DFT results

| Crystal | Symmetry | Case | Functional | Remark | Base-10 logarithm of the solid solubility of fluorine at 100 °C in atoms per matrix atom | Base-10 logarithm of the solid solubility of fluorine at 400 °C in atoms per matrix atom | Base-10 logarithm of the solid solubility of fluorine at 800 °C in atoms per matrix atom |
|---|---|---|---|---|---|---|---|
| Nb | Im3̄m, #229 | F at a vacancy trap site, exposed to F₂ gas at 1 bar, equilibrium vacancy population, compound formation suppressed | r²SCAN | not checked against measurements; beyond the dilute limit, so only a formal value | 11.7 | 5.1 | 2.1 |
| IrSi | Pnma, #62 | fluorine in an interstitial position (Fᵢ), F_Si plus the kicked-out Si atom, p_F₂ = 1 bar, competing compounds not considered | RPBE on rescaled r2SCAN geometries | not checked against measurements | -17.0 | -11.4 | -8.7 |